Calculated properties

When HgCd₄STe₄ [R3m] (-0.8% biaxial strain in the (0001) plane) is calculated with r2SCAN meta-GGA, the strain component in the direction normal to (0001) is 0.654 %.

We ran r2SCAN meta-GGA on Li₂TlAlSe₄ [I4̄] (-2% biaxial strain in the (001) plane) and found that its strain energy per atom is 2.371 meV per atom and its ⟨σ∥⟩ (tension positive) is -0.776 GPa.

We ran r2SCAN meta-GGA on SbNO [Cc] (+1% biaxial strain in the (001) plane) and found that its wavenumber of the lowest-lying optical phonon at the Brillouin zone centre (negative if imaginary) is 129.9 1/cm, its mean electronic dielectric constant ε∞ is 3.886 and its mean long-wavelength refractive index is 1.971.

When La2Pt4Zn3Ag [C222] is calculated with PET-MAD-S 1.6 (machine-learned potential), the transverse acoustic velocity vT in polycrystalline form is 1.429 km/s and the Debye characteristic temperature from elastic data is 178.2 K.

When KInRuH₆ [P312] is calculated with MACE-MPA-0 (machine-learned potential) (remark: without LO-TO splitting), the highest Γ-point phonon frequency is 1929 1/cm.

When SnSc₄S₇ [P3̄m1] is calculated with rVV10, the enthalpy of formation is -1.76 eV/atom.

We ran PET-OMat-S (machine-learned potential) on BeCd₄Se₃Te₂ [Imm2] (at 2 GPa) and found that its wavenumber of the lowest-lying optical phonon at the Brillouin zone centre (negative if imaginary) is 25.01 1/cm.

When tetragonal silicon disulfide (-0.8% biaxial strain in the (001) plane) is calculated with evGW0@r2SCAN, the calculated electronic band gap is 4.74 eV.

When B₂AsSb [P4̄m2] (+3% shear strain between [100] and [001]) is calculated with TM, the calculated electronic band gap is 0.60 eV.

We ran r2SCAN+D3(BJ) on BaSrZrPdO6 [F-43m] and found that its cell volume per atom is 13.3 A^3/atom.

We ran HSE06 hybrid DFT on Pt₅SnSi [P4/mmm] and found that its density of states within about 0.2 eV of the Fermi energy is 0.114 states/eV per atom.

When Co₂AuIn [P4/mmm] is calculated with DFT-LDA, the cell volume per atom is 13.7 A^3/atom.

When CaNi [P63/mmc] is calculated with SevenNet-0 (machine-learned potential), the cell volume per atom is 22.1 A^3/atom.

When ZrVInC [P3̄m1] is calculated with PET-OMAD-S (machine-learned potential), the enthalpy of formation is -0.55 eV/atom.

When RbKCd₂Cl₄Br₂ [I4/mmm] is calculated with AM05, the bulk modulus is 30 GPa.

We ran DFT (PBEsol) on NbPt₃ [I4/mmm] (remark: without LO-TO splitting) and found that its highest Γ-point phonon frequency is 168 1/cm.

When GaAl₂BSb₄ [Pm] is calculated with PET-OMAD-S (machine-learned potential), the cell volume per atom is 25.7 A^3/atom.

When Mg₃CdO₄ [P4/nmm] is calculated with r2SCAN meta-GGA (remark: without LO-TO splitting), the highest Γ-point phonon frequency is 702 1/cm.

When AuIrS2 [R-3m] is calculated with HSE06 hybrid DFT, the calculated smallest direct gap is 2.533 eV.

We ran HSE06 hybrid DFT on Mn (manganese) [R3̄m] (+2% biaxial strain in the (0001) plane) (remark: doubtful: the cell may not be fully relaxed) and found that its density of states within about 0.2 eV of the Fermi energy is 0.811 states/eV per atom, its average Fermi velocity is 3.812 10⁵ m/s, its strain energy per atom is 15.28 meV per atom and its ⟨σ∥⟩ (tension positive) is 11.04 GPa.

When MgCd₄S₂Te₃ [R3m] is calculated with DFT-LDA, the cell volume per atom is 29.0 A^3/atom.

We ran r2SCAN meta-GGA on SnTe3 [P4/mmm] (remark: without LO-TO splitting) and found that its highest Γ-point phonon frequency is 143 1/cm.

We ran r2SCAN meta-GGA on W6Ge2P [P-62m] and found that its density of states within about 0.2 eV of the Fermi energy is 0.718 states/eV per atom.

When NaN3 [R-3m] (started as R3m) is calculated with PET-OMAD-S+D3(BJ) (machine-learned potential), the cell volume per atom is 14.0 A^3/atom.